Simulation summary

| formula | system | theory | remark | Δz_frag at t = 23.8 fs [Å] | Δz_frag at t = 50.8 fs [Å] | Δz_frag at t = 88.3 fs [Å] | Δz_frag at t = 134.8 fs [Å] | Δz_frag at t = 200.8 fs [Å] | Δz_frag at t = 274.44 fs [Å] |
|---|---|---|---|---|---|---|---|---|---|
| amorphous HfO2 with 6.7 OH per nm², then modified (added HCl: 5.0 per nm²) | recoil ejection of HfCl3 from the surface, 8.154 eV recoil along the outward surface normal applied to HfCl3 as a unit, bridging ligands included, 4 Hf-O and 1 Cl-Hf surface bonds, Hf 1.85 Å beneath the topmost atom, 1.19 nm² supercell, T = 0 K, single MD trajectory, fragment taken as the kicked atoms with any ligands carried along, less any that detached | r2SCAN molecular dynamics | may be off, as the trajectory didn't conserve energy well; a learned potential made the glass | 0.53 | 1.01 | 1.52 | 2.00 | 2.50 | 3.00 |